Computed values

Compound  Symmetry  Theory  Result
SrPtZnGe2  I-4m2  r2SCAN  unscreened plasma energy of free electrons 5.10 eV; least unscreened plasma energy over polarisations 4.91 eV; lowest plasmon 14.21 eV; sunlight absorbed by an opaque piece 46 %; daylight through a 10 nm film 32 %; width of hyperbolic range 0.00 eV
C10H8FNO4  P-1, no. 2  r²SCAN+rVV10  distance to the next valence band 0.17 eV